Crystal	Space group	Functional	Magnetic moment per atom [μB/atom]
Tl4HgBr6	Im-3m	r2SCAN+rVV10	0.00
YSb2Te	Cmcm	r²SCAN	0.00